1. HfO2 (Pca21), Y on Hf's site next to interstitial H, in its lowest form at each charge: r2SCAN meta-GGA (remark: one charge would lose its carrier to a band; not checked against measurements) transition level above valence band (+1/0) -0.12 eV, pressure coefficient of the transition level's height above the valence band (+1/0) -5 meV/GPa, pressure coefficient of the transition level's depth below the conduction band (+1/0) 16 meV/GPa